- HfTi2C3 in P3m1: MS0 electron band mass 0.54 mₑ
- GaAl2BN4 in I-4: AM05 electron band mass 0.46 mₑ
- SrTlO6I in P312: LDA electron band mass 0.41 mₑ
- Cs2NaAlBrF5 in I4mm: PBEsol electron band mass 0.47 mₑ
- Rb4ZnSb2 in R-3m: r2SCAN electron band mass 0.26 mₑ
- MgLu2SiO6 in I4/m: r2SCAN electron band mass 0.71 mₑ
- SrMg5As4 in P-3m1: r2SCAN electron band mass 0.40 mₑ
- BaZnSi2N4 in I-4: WC electron band mass 0.31 mₑ